Computed values

Crystal; Space group; Theory; Length of lattice vector a [Å]; Lattice constant c [Å]; Mass density [g/cm³]; avg. NN distance r_NN [Å]; d_max from H to its first coordination shell [Å]
C14H14N4O4; No. 2; HSE06+D3; 4.674; 8.961; 1.477; 1.133; 1.093